At the PBEsol on HSE06 geometries level, an O vacancy paired with a Cl substitutional on O in monoclinic zirconia (P2₁/c) (charge +2, spin 1/2, on the O site with 3 Zr at a mean 2.09 Å and the O site with 3 Zr at a mean 2.09 Å, about C1 symmetry, nucleus: Zr with 6 O at 2.03 to 2.29 Å and 1 Cl at 2.55 Å, 6.07 Å from the atom with the most spin) (remark: not checked against measurements) shows a quadrupole coupling eQVzz/h of ⁹¹Zr of -36.9 MHz.